DFT-r2SCAN run on HfVW2O10 in Cm finished: mean distance from V to its nearest neighbour = 1.757 Å, mean distance from Hf to its nearest neighbour = 2.001 Å